DFT results

Within DFT-r2SCAN, the lanthanum nickel bismuth arsenide LaNi2BiAs (P4/nmm, No. 129) is found to have a density ρ of 9.17 g/cm³, an energy relative to competing phases of 62 meV/atom, a cohesive energy per atom of 4.35 eV per atom and a N(EF) of 0.39 per eV per atom.